With rev-vdW-DF2, we obtain for CHCHCHC on the (211) surface of rhodium (remark: this method missed its lab check) a ΔEf [CH4(g)/H2(g) reference] of 3.23 eV.

Calculations on Al(acac) adsorbed on Ru(0001) (acac: acetylacetonate) with RPBE//rev-vdW-DF2 (remark: the same calculation in rev-vdW-DF2 missed its lab check) yield a formation energy w.r.t. Al(s) + CH4(g) + H2O(g) + H2(g) of 4.87 eV.

Calculations on CH2NH2 on the (321) surface of molybdenum with RPBE//rev-vdW-DF2 (remark: the same calculation in rev-vdW-DF2 missed its lab check) yield a formation energy E_f with respect to gaseous CH4, NH3 and H2 of 0.48 eV.

With hybrid DFT (HSE06), we obtain for H_O (one H on an O site) in amorphous InGaZnO4 (mean over 3 sites with 1 In + 2 Ga + 1 Zn around the site, Fermi level at the conduction band minimum, against ½O2 and ½H2) (remark: a learned potential made the glass; not checked against measurements) an energy required to form the defect in charge state +1 of 3.24 eV.